Simulation summary

ordered Sn$_{0.5}$Si$_{0.5}$O$_2$ (Cmmm, No. 65) by GGA-PBE -> computed min. direct gap 1.713 eV
Y3InN4 (C2/m), C2/m order with 42% unlike pairs by r²SCAN -> V/N 14.2 Å^3/atom
Ta2S5 (Pbam) by MACE-MPA-0 (machine-learned potential) -> wavenumber of the lowest-lying optical phonon at the Brillouin zone centre (negative if imaginary) 24.71 cm-1
ReHf3S4Se4 (P3m1, #156), at 4 gigapascals by PBE+D3(BJ) -> magnetic moment 0.02 μB per atom
Hf3ZrC3P (Pmmm) by GGA-PBE -> formation energy -0.95 eV atom⁻¹
Cu$_6$InSn (Pmm2, No. 25) by revPBE (remark: doubtful: it includes the strain energy of another functional's geometry) -> formation energy 0.25 eV atom⁻¹
InGaAl2N4 (P-6m2), at 8 gigapascals by r²SCAN -> directionally averaged hole effective mass (harmonic mean) 0.595 m0
rocksalt RbCl by GGA-PBE -> computed bandgap 4.79 eV; vs lab value: band gap = 8.29 eV
PdNi$_3$Ti$_2$Si$_2$ (Pmm2, No. 25) by PET-OMat-S (machine-learned potential) -> K$_0$ 166 GPa
PbSiC$_2$ (P3m1, No. 156) by GLLB-SC -> directionally averaged hole effective mass (harmonic mean) 0.228 m0
1T-HfSe$_2$ (P$\bar{3}$m1, No. 164), -0.8% biaxial strain parallel to (0001) by PET-OMAD-S+D3(BJ) (machine-learned potential) -> wavenumber of the lowest-lying optical phonon at the Brillouin zone centre (negative if imaginary) 107.0 cm-1
rutile-type CaBr$_2$, under uniaxial strain of -2% in the [110] direction by GGA-PBEsol -> average high-frequency dielectric constant 3.270, long-wavelength index of refraction (isotropic average) 1.808
BaSc2SnO6 (P4/mmm) by GGA-PBE (remark: doubtful: it includes the strain energy of another functional's geometry) -> formation energy -2.33 eV atom⁻¹
Pd2CuAg (C2/m) by EAM (force field) -> K$_0$ 158 GPa
CoNi$_2$TeO$_6$ (R3, No. 146), +1.5% shear deformation between [11$\bar{2}$0] and [0001] by MACE-MPA-0 (machine-learned potential) -> E$_{strain}$ 0.432 meV atom⁻¹, shear stress τ 0.840 GPa
CoCu (P-6m2), +2% uniaxial strain along [11-20] by WC -> magnetic moment 0.77 μB per atom
Sn$_3$PbS$_2$Se$_2$, isolated sheet, both in-plane lattice constants changed by +1.5% by optB88-vdW -> computed bandgap 1.33 eV
hydrophilite (CaCl$_2$), -2% biaxial strain parallel to (100) by GGA-PBEsol (remark: without LO-TO splitting) -> highest phonon wavenumber at q = 0 (without LO–TO splitting) 251 cm-1
CdZn$_2$Te$_3$ (P3m1, No. 156) by PBEsol+D3 -> computed min. direct gap 0.626 eV
Ru2NiGe2Si (P3m1), at 12 GPa by GGA-PBEsol -> near-Fermi-level density of states (DOS, window half-width ≈ 0.2 eV) 0.946 states/eV per atom
LuSmIn$_2$ (Fm$\bar{3}$m, No. 225) by MACE-MPA-0 (machine-learned potential) (remark: not the ground state) -> formation energy -0.45 eV atom⁻¹
C15 CaAl$_2$ (Fd$\bar{3}$m, No. 227) by GGA-PBEsol (remark: without LO-TO splitting) -> highest phonon wavenumber at q = 0 (without LO–TO splitting) 360 cm-1
ordered Sn$_{0.2}$Si$_{0.8}$C (I$\bar{4}$m2, No. 119) by GGA-PBE -> unit-cell edge length a 3.188 Å, lattice constant c 22.70 Å, ρ 4.192 g/cm3, mean nearest-neighbour distance 1.934 Å, shortest C–neighbor distance in the first coordination shell 1.899 Å, longest C–X distance (X = first-shell neighbor) 2.135 Å
ReMoSe4 (P21/m) by SCAN -> near-Fermi-level density of states (DOS, window half-width ≈ 0.4 eV) 0.294 states/eV per atom